Calculations on a neutral scandium vacancy defect (Vac_{Sc}) in ScRuPb2O6 [P21/c] (40-atom cell) with DFT (PBEsol) (remark: not the ground state) yield a density of states within about 0.4 eV of the Fermi level of 0.421 states/eV per atom, a spin polarisation near the Fermi level of 17.41 %, a net spin moment of the cell of 6.166 μB and a largest spin moment on one atom of 0.909 μB.
With HSEsol, we obtain for a zirconium substitutional on yttrium (Zr_{Y}) in Y2Pt3Cu [P63/mmc] (1 in 12) a density of states within about 0.4 eV of the Fermi level of 0.328 states/eV per atom.
Calculations on RuIr2NiAl4 [P4mm] with r2SCAN+SOC yield a density of states within about 0.4 eV of the Fermi level of 0.236 states/eV per atom.
With DFT (PBEsol), we obtain for a neutral calcium vacancy defect (Vac_{Ca}) (8-fold site) in CaGe2 (calcium digermanide) [P-3m1] (36-atom cell) a density of states within about 0.4 eV of the Fermi level of 0.174 states/eV per atom.
Calculations on Nb (niobium) [Im-3m] with DFT-LDA yield a density of states within about 0.4 eV of the Fermi level of 1.390 states/eV per atom.
Calculations on neutral cobalt on the nickel site (Co_{Ni}) in Co2NiAl [P4/mmm] (32-atom cell) with r2SCAN meta-GGA yield a density of states within about 0.4 eV of the Fermi level of 0.674 states/eV per atom, a spin polarisation near the Fermi level of -57.66 %, a net spin moment of the cell of 26.53 μB and a largest spin moment on one atom of 1.708 μB.
With r2SCAN meta-GGA, we obtain for Ti4Zn [I4/mmm] a density of states within about 0.4 eV of the Fermi level of 1.151 states/eV per atom.
With DFT (PBEsol), we obtain for Co5Ni6Cu [Cmmm] a density of states within about 0.4 eV of the Fermi level of 1.104 states/eV per atom, a spin polarisation near the Fermi level of -67.99 % and a largest spin moment on one atom of 1.757 μB.
With r2SCAN meta-GGA, we obtain for Zn substituting for Mn (6-fold site) in FeMn2S4 [Cm] (1 in 8) a density of states within about 0.4 eV of the Fermi level of 0.286 states/eV per atom, a spin polarisation near the Fermi level of 23.11 %, a net spin moment of the cell of 0.800 μB and a largest spin moment on one atom of 4.158 μB.
With WC, we obtain for Ag5Al3 [R3m] (remark: doubtful) a density of states within about 0.4 eV of the Fermi level of 0.281 states/eV per atom.
Calculations on PtSi2 [Pnnm] with HSE06 hybrid DFT (remark: doubtful: the k-mesh, or the interpolation on it, may be too coarse) yield a density of states within about 0.4 eV of the Fermi level of 0.243 states/eV per atom.
With r2SCAN meta-GGA, we obtain for Ti4SbN2S [P-6m2] a density of states within about 0.4 eV of the Fermi level of 0.466 states/eV per atom.